First-principles data

orthorhombic cadmium scandium indium sulfide (CdScInS4) (Imma, orthorhombic); DFT-r2SCAN; average volume per atom: 23 A^3/atom